First-principles data

At the ωB97M-V//ωB97X-D3(BJ) level, gaseous TiCl(OEt) (name: chloro(ethoxo)titanium) shows a Ti 3d character of the vertically ionized orbital of 52 %, a Ti 4s character of the vertically ionized orbital of 43 % and a root-mean-square orbital radius r<sub>rms</sub> of the electron removed by vertical ionization of 1.5 Å.